Simulation summary

Calculations on SrAg2GeS2Se2 (P1) (P1-ordered, unlike-pair fraction 56%) with PET-OMAD-S (machine-learned potential) yield a cell volume per atom of 23.2 Å³ per atom.

Calculations on PbCuO2 (Cmmm) with LDA+U yield a cell volume per atom of 13.1 Å³ per atom.

With HSE12s, we obtain for BaS6 (C2/c) a calculated minimum direct energy gap of 1.824 eV.

Calculations on Fe3Co2Mn (P-3m1) with MACE-MPA-0 (machine-learned potential) yield a formation energy per atom of 0.03 eV atom⁻¹.

Calculations on C10H6F2N4 (P-1) with BEEF-vdW yield a calculated bandgap of 1.71 eV.

Calculations on Sc2AgGa2 (P4/mbm) with r2SCAN yield a bulk modulus of 90 GPa.

With PBEsol, we obtain for Al5InP2As4 (P3m1) (+1% uniaxial strain parallel to [1-100]) an effective mass of electrons of 0.33 m₀.

With rev-vdW-DF2, we obtain for N (Cmcm) (at 4.5 GPa) an effective mass of electrons of 1.43 m₀.